DFT results

Ti3Mo3Ru7 (R3m), hafnium incorporated on the molybdenum sublattice (next to 4 Mo and 12 Ru), 1/12 substitution; r2SCAN; energy of substitution: -2.13 eV
CaNi5Al7 (C2), gallium incorporated on the aluminum sublattice (next to 6 Al and 4 Ni), 1/14 substitution; HSE06; energy of substitution: 0.15 eV
In4Al3PAs6 (R3m), mercury incorporated on the indium sublattice (site 1 of 4), 1/12 substitution; HSE06 (remark: doubtful: it includes the strain energy of another functional's geometry); energy of substitution: 1.60 eV
CdIn4As4Se (R3m), sulfur incorporated on the arsenic sublattice (site 1 of 4), 1/16 substitution; PBEsol (remark: doubtful); energy of substitution: -0.40 eV
FeSeS (P21/c), phosphorus incorporated on the sulfur sublattice, 1/8 substitution; PET-OMat-S (machine-learned potential); energy of substitution: 0.06 eV
2H-TaSe2, iron incorporated on the tantalum sublattice, 1/8 substitution; SevenNet-0 (machine-learned potential) (remark: doubtful: it includes the strain energy of another functional's geometry); energy of substitution: 1.77 eV
SrHfO3 (Pnma), K substituting for Sr, 1 in 8; PBEsol; energy of substitution: 4.66 eV
MgSc5 (P-6m2), manganese incorporated on the scandium sublattice (site 1 of 3), 1/20 substitution; PBEsol; energy of substitution: 0.72 eV